1. ordered Hf0.5Zr0.5O2 (Cmmm, orthorhombic), strontium atom occupying a hafnium lattice site, with the pure elements as reservoirs: r²SCAN with HSE06 band edges (remark: not checked against measurements) defect formation enthalpy with the Fermi energy at midgap 4.41 eV, favoured charge state with the Fermi energy at the middle of the band gap -2 e
2. amorphous oxide of In and Ga in the atomic ratio 2:1, In atom (bonded to 6 O; 2.22 Å from the defect) at an O vacancy (charge +2; the missing O was bonded to 4 In; nearest metals In at 2.2 Å, In at 2.3 Å, In at 2.3 Å, In at 2.5 Å and In at 3.6 Å): DFT-r2SCAN (remark: not checked against measurements; a learned potential made the glass; without the cell's charged background, about 0.2 eV higher per unit of positive charge; with the core hole its sign may differ) initial-state In 1s binding energy relative to the average for indium in the defect-free film -0.01 eV, initial-state indium 1s core-electron binding energy minus that of the same atom without the defect 0.11 eV
3. MgO, germanium atom occupying a magnesium lattice site, charge +1, spin 1/2, about Oh symmetry, nucleus: Mg with 6 O at 2.07 to 2.13 Å, 3.01 Å from the atom with the most spin, mean of 12 alike: r²SCAN on HSE06 geometries (remark: this charge is never the stable one) ²⁵Mg quadrupolar coupling constant CQ -1.25 MHz, site spin magnetisation (Voronoi-cell integration) -0.001 electrons
4. Si(100)(2×1) with 0.5 ML OH and 0.5 ML H paired on each dimer, with OH confined to one side of the row, N atom (in a molecule with no bond to the surface; bonded to H, C and N; donating an H bond to O) of intact adsorbed 1,2,4-triazole, coverage 0.85 per nm²: r²SCAN+rVV10 (remark: the surface is metastable, as it has a lower form) length of the N–H bond 1.03 Å, length of the N–C bond 1.34 Å, nitrogen–nitrogen bond length 1.35 Å, H···O hydrogen-bond length (as donor) 1.79 Å, height above the topmost non-hydrogen atom of the adsorbate-free surface 1.4 Å
5. unmodified iridium (111), ordered monolayer of the carboxylic acid C7H6O2 (R-COOH → RCOO* + ½ H2, R = phenyl), 5.24 molecules per nm², 2 per cell: optB88-vdW on rev-vdW-DF2 geometries (remark: not checked against measurements; a thicker slab probably binds a little more strongly) SAM formation energy per molecule vs the unfunctionalized surface and gas-phase precursor (negative if exothermic) -1.26 eV
6. the product complex of the gas-phase silylation Rh(acac)(cod) + SiHCl3 → Rh(SiCl3)(cod) + Hacac, singlet; Hacac: acetylacetone (enol), acac: acetylacetonate, cod: 1,5-cyclooctadiene: r²SCAN-D4//ωB97X-D3(BJ) (remark: not checked against measurements) enthalpy minus the summed enthalpies of the isolated reactants, all at 298 K -9.9 kJ/mol
7. in-plane Re diffusion at the Ir(111)/TiN(111) coincidence interface (Ti-terminated TiN), matched at 16:13 surface cells, rotated by 13.9°, TiN strained by 0.8% and 0.8%: DFT-r2SCAN (remark: this method missed its lab check; an idealized interface) relative energy of substitutional Re, referenced to the most stable Re state there 0.00 eV
8. monoclinic ZrO2, gallium atom occupying a zirconium lattice site, charge +1, spin 1, about C1 symmetry, nucleus: O with 1 Ga at 1.98 Å and 3 Zr at 2.24 to 2.41 Å, 2.86 Å from the atom with the most spin: DFT-HSE06 (remark: a lower, rearranged state exists) p contribution to the site's PAW-sphere spin magnetisation 0.048 electrons